First-principles data

## AlGaSb2 [P-4m2, no. 115], Cr_Ga center, ordered phase of the alloy
r2SCAN+rVV10 results
net atomic charge of Cr from Bader analysis, defect charge state 0: 0.79 e
net atomic charge of Cr from Bader analysis, defect charge state -1: 0.73 e
net atomic charge of Cr from Bader analysis, defect charge state -2: 0.60 e